We ran r2SCAN+D3(BJ)-ATM+SOC on W(Ti)⁰ (6-fold site) in Ti2W2C3 (space group R3m) (28-site supercell) and found that its N(E) within ~0.4 eV of E_F is 0.373 states/eV per atom.